DFT results

We ran rev-vdW-DF2 on BH₃* → BH₂* + H* on Mo(110) precovered with 10.7 O/nm² (1.12 nm² cell) (remark: this method missed its lab check on clean surfaces' barriers; the layer rearranges into a higher form than its reference, and a lower one may exist; the layer rearranges into a lower form than its reference; the layer has a lower arrangement that the search missed; the barrier may be far too high, as the path may not begin at the reactant's lowest pose; the barrier may be too low, as DFT didn't follow the whole path) and found that its activation energy of the reverse reaction from the separately adsorbed products is 1.11 eV.
When the reaction Rh(CO)* → Rh* + CO* on Rh(111) precovered with 9.9 AlCl per nm² (1.01 nm² cell) is calculated with RPBE//rev-vdW-DF2 (remark: the layer rearranges into a higher form than its reference, and a lower one may exist; an adsorbed state may be short-lived), the activation energy of the reverse reaction from the separately adsorbed products is 0.23 eV.